Calculated properties

According to DFT-HSE06, an O vacancy with added H near the interface of amorphous Al2O3 on amorphous InGaZnO4 (1.4 Å into the amorphous Al2O3 from interface 2) (remark: one site in one model; one charge is only metastable; the passivant doesn't stay bonded at the defect; includes a wider rearrangement of the stack; its depth differs with its charge; this method missed its lab check) has a (+3/+1) charge transition level above the VBM of amorphous InGaZnO4 of 2.78 eV.
According to HSE06 on r2SCAN geometries, a Ga atom (neighbours O at 1.85, 1.87 and 1.90 Å; nearest metal Zn at 2.98 Å; 1.88 Å from the defect) with the most spin in its sphere at an O vacancy (charge +1; the missing O was bonded to 3 Ga; nearest metals Ga at 1.9 Å, Ga at 2.3 Å, Zn at 2.8 Å, Ga at 3.0 Å and Zn at 3.4 Å) in amorphous Ga-Zn oxide (Ga:Zn = 1:1) (remark: a learned potential made the glass; this form is never the stable one in HSE06) has a site-projected s spin magnetisation (PAW sphere) of 0.150 electrons, a p-orbital spin population in the atom's PAW sphere of 0.119 electrons and an atomic d spin population ρd within the PAW radius of 0.006 electrons.
At the r2SCAN+rVV10 level, the short-circuited Ru(0001)/Pca2_1-Hf0.5Zr0.5O2(111)/Ru(0001) heterostructure (4 cation planes thick, ordered alloy, hcp Ru strained to fit the film, abrupt single-domain model, polarization counted from cubic fluorite, planes counted from the interface that the polarization points away from) (remark: not checked against measurements) shows a layer-projected DOS at the Fermi energy, cation layer 1 of 0.091 per eV per cation, a layer-projected DOS at the Fermi energy, cation layer 2 of 0.0057 per eV per cation, a layer-projected DOS at the Fermi energy, cation layer 3 of 0.0066 per eV per cation and a layer-projected DOS at the Fermi energy, cation layer 4 of 0.13 per eV per cation.
According to transition-state theory on r2SCAN+rVV10, the reaction Ru(tmm)(CO)3 → Ru(tmm)(CO)2* + CO (Ru(tmm)(CO)3 = tricarbonyl(trimethylenemethane)ruthenium) at a full inhibitor layer of 2,2,6,6-tetramethyl-3,5-heptanedione (enol) (bound by Hthd + NH2* → C11H19O2* + NH3; 1.7 per nm²), less one molecule per cell, on amorphous Si3N4 with 4.3 NH2 and 4.3 NH per nm² (1.16 nm² cell, gas at 10 Pa) (remark: not checked against measurements; its edge-sharing tetrahedra may be unusually reactive; one patch of a glass that a learned potential made; the reference layer relaxed to a lower form; the slab has a lower form; with estimated vibrations) has an Arrhenius activation energy of the reaction from the adsorbed state at 250 °C of 1.89 eV, a log10 of the frequency factor for reaction of the adsorbed molecule in s⁻¹ at 250 °C of 13.5, a log k (base 10, k in s⁻¹) for the surface reaction from the adsorbed state at 250 °C of -4.7, a log10 of the backward rate constant (s⁻¹) at 250 °C of 7.0, a −kB d ln k_des/d(1/T) of the gaseous product at 250 °C of 0.17 eV and a log10(A_des / s⁻¹) for the gaseous product at 250 °C of 14.2.
At the DFT-r2SCAN level, interstitial Hf in amorphous Ti37Al27C36 (initial guess: largest voids, structure relaxed, mean across sites) (remark: this method missed its lab check; a learned potential made the glass; single hops understate the barrier to diffusion) shows an Em of the easiest single hop of 1.92 eV and an E_sol at the saddle point of the easiest hop, referenced to bulk Hf of 1.55 eV.
At the r2SCAN + T-matrix and Boltzmann transport level, As on N's site in wurtzite GaN (P63mc) (charge +1, 1 unpaired electron, no free-carrier scattering, 1e20 defects/cm³, 300 K, relaxation-time approximation) (remark: this method missed its lab check on dopants that give free carriers; the defect's scattering is probably a little low; leaves out scattering by the defect's spin or reorientation; rough, as its electronic state depends on the k-points; sensitive to a small gap between the defect's levels) shows a ν at 50% cumulative κL of 2.0 THz and a phonon mean-free-path threshold below which 50% of heat conduction occurs of 630 nm.
At the r2SCAN+rVV10 level, H2 adsorbed on methylated amorphous SiO2 (a model of SiOCH), with 2.8 Si-CH3 and 1.4 OH per nm², carrying the product of O-H* + Mo(NtBu)2(NMe2)2 → O-Mo(NtBu)2(NMe2)* + HNMe2 (in-plane cell area 1.45 nm²) (remark: one patch of a glass that a learned potential made; the reference surface relaxed to a lower form; the slab may have a lower form) shows an adsorption-induced dipole moment per cell, positive if its positive end points away from the surface of -0.01 e Å, a zero-point correction to the adsorption energy, ΔE_ZPE of 0.06 eV and an entropy of adsorption in the harmonic approximation at 250 °C and 1 bar of -76 J/(mol K).
According to LC-ωPBE-D3(BJ)/SMD//B3LYP-D4, the transformation of HF plus SiF(OH)2(CH2SiH3) into SiH3(CH3) plus SiF2(OH)2 under aqueous conditions (pure water as a continuum only, non-dissociated solutes at 1 mol/L) (remark: checked against only a few measurements; the continuum hydrates HF too weakly) has a change in Gibbs energy on reaction at 25 °C of -111.5 kJ mol⁻¹.
According to DFT-r2SCAN, V_O defect in amorphous Ga2O3 (realization no. 1 of the 180-atom cell) (remark: a learned potential made the glass; not checked against measurements) has a long-range migration barrier from the lowest-energy site, charge state +2 of 1.97 eV.
At the detailed balance with unit sticking on optB88-vdW//rev-vdW-DF2 level, Al(CH3)2Cp adsorbed on Al/Sc-terminated Al3Sc(111) (remark: the same calculation in rev-vdW-DF2 missed its lab check on binding energies) shows a log10 k_des(200 °C) in s⁻¹ of 3.8, a log10 k_des(300 °C) in s⁻¹ of 6.3 and a log10 k_des(400 °C) in s⁻¹ of 8.0.
According to RPBE on r2SCAN geometries, B in an interstitial site at the intrinsic (111) stacking fault in platinum (Fm-3m) (remark: not checked against measurements) has a segregation energy for the most stable site in the planar fault, with negative values meaning binding of -0.223 eV.
At the r2SCAN+rVV10 level, atomic Cl adsorbed on amorphous Si2N2O with 1.7 NH2, 3.4 OH and 3.4 NH per nm² (coverage of 0.85 nm⁻²) (remark: one small patch, and a learned potential made the glass; the surface is metastable, as it has a lower form) shows a surface distortion energy of 0.26 eV, an interaction energy of the deformed adsorbate and surface of -1.58 eV, an Ec^nl contribution to E_ads of -0.15 eV, a change in zero-point energy upon adsorption of 0.02 eV and a top harmonic vibrational wavenumber of the adsorbate of 158 cm-1.
According to harmonic transition-state theory on r2SCAN+rVV10//rev-vdW-DF2, Cu–ligand bond scission in Cu(P(CH3)3)(acac)* yielding Cu(acac)* + P(CH3)3* on Cu(111) (acac: acetylacetonate) (remark: the same calculation in rev-vdW-DF2 missed its lab check on barriers) has a log10 of the forward rate constant in s⁻¹ at 200 °C of 8.6, a log10 of the forward rate constant in s⁻¹ at 300 °C of 9.2, a log10 of the forward rate constant in s⁻¹ at 400 °C of 9.6, a log10 of the reverse reaction rate per site in s⁻¹ at unit coverages and 300 °C of 8.5 and a log10 of the reaction probability per incident gas molecule at 300 °C of 0.0.
According to a mean-field microkinetic model on rev-vdW-DF2 (worse than guessing on published processes), ABC-type thermal ALD of TiAl (A = TiCl4, B = AlI3, C = H2) on the Al-terminated γ-TiAl(110) surface (doses: 10 Pa for 2 s then 100 Pa for 10 s then 100 Pa for 10 s, with 5 s purges) (remark: this model missed its lab check; saturation is unsure, as dense layers rebuild the surface; no growth of TiAl; that may be false, as this functional puts deposition too far uphill) has a net GPC (Al, 100 °C) of 0.00 atoms/nm² and a net GPC (Ti, 100 °C) of 0.00 atoms/nm².
According to r2SCAN with HSE06 band edges + a polaron self-interaction correction, Cd on Al's site in GaAl7N8 (Cm) (an ordered alloy, on the 2a site with 4 N neighbours at a mean 1.90 Å, in the growth that favours it most, with chemical potentials relative to the elements of 0 eV for Cd and -2.23 eV for Al) (remark: not converged with the cell's size; not checked against measurements) has a formation energy E_f of the defect with charge 0 for a Fermi level at the top of the valence band of 4.11 eV.
At the transition-state theory on optB88-vdW//r2SCAN+rVV10 (no better than guessing on published processes) level, the initial uptake of HfCl4 after the inhibitor pentanenitrile (100 Pa; a full layer wherever it stays) on bare Ru(0001) vs. a-HfO2 (6.7 OH/nm²) (precursor partial pressure 10 Pa) (remark: r2SCAN+rVV10 missed its lab check on sticking probabilities; first steps on ideal surfaces, not a film's selectivity; one patch of a glass that a learned potential made; this approach missed its lab check on selectivity; uptake on HfO2 may be too high; uptake on Ru(0001) may be too high) shows a log10 of the uptake selectivity for Ru(0001) over HfO2 (ratio of rates) at 350 °C of 0.0.
At the ωB97M-V//r2SCAN+rVV10 level, the ligand transfer F* + Hacac → acac* + HF, which hands acac to a top Al atom (originally bonded to 3 O and 3 F) on fluorinated alpha-Al2O3(0001), 15.3 F/nm² (1.37 nm² slab cell) (remark: not checked against measurements; a surface atom is also pulled from its site; the product has a lower form) shows a ΔE_rxn (separated reactants → separated products) of 2.36 eV and a desorption energy (E_des) of the gas-phase product of 0.91 eV.
At the rev-vdW-DF2//r2SCAN+rVV10 level, the reaction O-H* + Hf(OtBu)4 → O-Hf(OtBu)3* + tBuOH (Hf(OtBu)4 = tetrakis(tert-butoxo)hafnium) at a full inhibitor layer of butanethiol (bound by BuSH + OH* → C4H9S* + H2O; 3.3 per nm²), less one molecule per cell, on amorphous HfO2 surface bearing 6.7 OH groups per nm² (in-plane cell area 1.19 nm²) (remark: not checked against measurements; one patch of a glass that a learned potential made) shows a reaction energy to the adsorbed products, relative to the separated reactants of -0.63 eV.
According to r2SCAN+rVV10, atomic Cl adsorbed on fluorinated hexagonal La2O3(0001), with 15.0 F per nm² (coverage of 0.83 nm⁻²) (remark: one of several forms of this termination; the surface is metastable, as it has a lower form) has a surface distortion energy of 2.34 eV, an interaction energy of the deformed adsorbate and surface of -3.83 eV, an Ec^nl contribution to E_ads of -0.11 eV, a change in zero-point energy upon adsorption of 0.03 eV and a top harmonic vibrational wavenumber of the adsorbate of 223 cm-1.
According to RPBE + defect scattering theory, a substitutional Ti dopant in rhodium (Fm-3m) has a residual resistivity per atomic percent in the dilute limit of 2.59 μΩ cm per at.%.
At the DFT-HSE06 level, Cl on Se's site in free-standing monolayer 1T-ZrSe2 (remark: such sites, shapes and spins missed their lab check) shows a N_↑ − N_↓ (q = +1) of 0.0 μ_B, a minimum Cl–Zr distance for defect charge +1 of 2.74 Å and a Bader charge on Cl (q = +1) of -0.75 e.
At the r2SCAN ΔSCF on HSE06 geometries level, a Si atom (bonded to 4 C at 1.85 to 1.89 Å; 1.9 Å from the defect's centre; 1.4 Å into the 4H-SiC from the interface at the C face (000-1) of 4H-SiC) at a C dangling bond (backed by three Si) (charge 0; spin moment 1 μB; 0.9 Å into the 4H-SiC from the interface at the C face (000-1) of 4H-SiC) in a stack of model 4 of the polar SiO2/4H-SiC interfaces (remark: atoms' shifts narrowly missed their lab check; one small model of the interface; the mean of any spin-split line; the frozen core made Si's shifts 12% too large in test molecules) shows a XPS binding-energy shift of Si 2p from the same atom's defect-free value of -0.08 eV.
According to DFT-r2SCAN, an O vacancy near the interface of HfO2/SiO2 on Si(001) (2.6 Å into the amorphous SiO2 from interface 3, the second interface of SiO2 with HfO2, at a site bonded to 1 Hf + 1 Si) (remark: one site in one model; one charge is only metastable; the same calculation in HSE06 missed its lab check) has a thermodynamic transition level ε(+2/+1) relative to the Si valence band maximum of -0.03 eV.
At the scalar-relativistic r2SCAN level, the beryllium–cesium neutral-atom pair in isolation (lowest electronic state found, positive when Cs carries the partial positive charge) shows a μ at 0.4 Å separation of 2.56 D, a μ at 0.45 Å separation of 3.06 D, a μ at 0.5 Å separation of 2.21 D, a μ at 0.6 Å separation of 1.01 D, a μ at 0.7 Å separation of -0.57 D and a μ at 0.8 Å separation of 0.55 D.
According to PBEsol on HSE06 geometries, an O interstitial in 4H-silicon carbide (4H polytype, charge +1, spin 1/2, about Cs symmetry, nucleus: C with 4 Si at 1.85 to 1.90 Å, 2.78 Å from the atom with the most spin, mean of 2 alike) has an A_iso(¹³C) of 18.2 MHz, a dipolar ¹³C hyperfine coupling constant T (A∥ = a_iso + 2T) of 3.94 MHz and a Voronoi atomic spin population ρ of 0.037 electrons.
At the scalar-relativistic MP2 level, an isolated pair of neutral Cl and Sc atoms (lowest electronic state found, head-on collision, by centre-of-mass energy) (remark: not checked against measurements) shows a minimum internuclear distance at a collision energy of 1 eV of 1.652 Å, a minimum internuclear distance at a collision energy of 3 eV of 1.591 Å, a minimum internuclear distance at a collision energy of 10 eV of 1.448 Å, a minimum internuclear distance at a collision energy of 30 eV of 1.235 Å, a minimum internuclear distance at a collision energy of 100 eV of 0.945 Å and a minimum internuclear distance at a collision energy of 300 eV of 0.711 Å.
According to r2SCAN with HSE06 band edges, P on O's site in rutile SnO2 (P42/mnm) (in the growth that favours it most, with chemical potentials relative to the elements of -1.71 eV for P and -2.81 eV for O) (remark: an unsure finite-size correction; not checked against measurements) has a formation energy E_f of the defect with charge +5 for a Fermi level at the top of the valence band of -6.08 eV and a formation energy E_f of the defect with charge +3 for a Fermi level at the top of the valence band of -2.01 eV.
According to DFT-r2SCAN, an O atom (bonded to 1 In, 1 Ga and 1 Zn; 3.08 Å from the defect) at an O vacancy holding one H (charge +1; as H on metal; the missing O was bonded to 1 In, 1 Ga and 1 Zn; nearest metals Zn at 1.9 Å, In at 2.2 Å, Zn at 2.7 Å, Ga at 2.9 Å and In at 3.2 Å) in a-InGaZnO4 at a low density of 5.24 g/cm³ (remark: such values missed their lab check; a learned potential made the glass) has a C_Q (e²qQ/h) of ¹⁷O of 5.06 MHz and an electric field gradient asymmetry parameter of 0.51.
According to r2SCAN-D4//ωB97X-D3(BJ), the gas-phase dissociative ionization e⁻ + HCOOMe → O2CH + CH3⁺ + 2 e⁻ (parent molecule: methyl formate) has a thermochemical threshold Eth(0 K) of 13.50 eV.
According to DFT-HSE06, interstitial B in BN (F-43m) (in its lowest form at each charge) (remark: not checked against measurements) has a trace of the relaxation volume tensor for q = +1, EF at the VBM of 11.0 Å³, a trace of the relaxation volume tensor for q = +1, EF at the CBM of 11.5 Å³, a lowest (most negative or least positive) strain derivative of the formation energy among defect orientations, (001) biaxial tension, charge state +1, Fermi level at the valence band maximum of -552 meV/%, an upper bound over defect orientations of the formation energy change per unit tensile biaxial strain in the (001) plane, charge +1, Fermi level at VBM of -189 meV/%, a minimum ∂E_form/∂ε over orientations, uniaxial tension along [110] with lateral relaxation, charge state +1, Fermi level at Ev of -279 meV/% and a strain coefficient of the formation energy (tension positive) for uniaxial loading along [110] with free lateral relaxation, most positive over orientations, charge +1, Fermi level at EV of -95 meV/%.
According to r2SCAN + dilute-defect thermodynamics with r2SCAN vibrations, a missing Al atom in Al8Mo3 (C2/m) (Wyckoff multiplicity 4, site symmetry m, lowest such form found, β = 101°) (remark: this method missed its lab check on diffusion in compounds; uses lower magnetic states in which it wasn't relaxed) has a log10 of the equilibrium defect concentration per lattice site at 400 °C in the stoichiometric crystal of -15.6, a lg cd at thermal equilibrium, 400 °C, +0.2 at.% Al off stoichiometry, cd per lattice site of -18.8 and a lg cd at thermal equilibrium, 400 °C, +0.2 at.% Mo off stoichiometry, cd per lattice site of -12.6.
According to ωB97X-D3(BJ), the transition state for the insertion reaction GeCl4 + SiCl2 → GeCl3SiCl3 in the gas phase (via the spin-singlet route) has a d(Ge–Cl) of the breaking bond of 2.26 Å, a Mayer bond order for the Ge-Cl bond being cleaved of 0.73, a length of the forming Ge–Si bond of 2.62 Å, a Mayer bond order (MBO) of the Ge–Si bond being formed of 0.55, a length of the forming Si–Cl bond of 2.55 Å and a Mayer bond order (MBO) of the Si–Cl bond being formed of 0.47.